Simulation summary

crystal, space group, theory, unit-cell edge length a [Å], unit-cell parameter c [Å], mass per unit volume [g cm⁻³], mean nearest-neighbour distance [Å]
Fe2Co5Pd3, P3m1, PBEsol, 2.587, 20.71, 10.04, 2.479